Computed values

1. diffusion of Zn along the coincidence interface between Ir(111) and Ti-terminated TiN(111), coincidence-site match of 16:13 surface cells, θ = 13.9°, TiN strain 0.8%, 0.8%: RPBE (remark: the same calculation in r2SCAN missed its lab check; an idealized interface; metastable, as the host can rebuild around the defect) solute segregation energy from the preferred site in bulk iridium (negative for binding) -0.19 eV
2. Th diffusion along the Ir Σ5(001) twist GB (fcc): GGA-PBEsol (remark: the same calculation in r2SCAN missed its lab check) solute segregation energy from the preferred site in bulk iridium (negative for binding) -3.45 eV